{"compound": "Cs3Y2USe6", "space_group": "C2/m", "method": "r2SCAN+rVV10 shifted to the HSE06 gap", "refractive index in the long-wavelength limit": 2.34, "high-frequency dielectric constant": 5.47, "index of refraction at 589 nm": 2.13, "long-wavelength Δn": 0.174, "birefringence (λ = 589 nm)": 0.099, "direct optical absorption onset E_onset at 1 μm⁻¹ [eV]": 1.25}
{"compound": "KTl3F6", "space_group": "P21/c", "method": "r2SCAN shifted to the HSE06 gap", "refractive index in the long-wavelength limit": 1.71, "high-frequency dielectric constant": 2.91, "index of refraction at 589 nm": 1.74, "long-wavelength Δn": 0.017, "birefringence (λ = 589 nm)": 0.019, "νd": 27}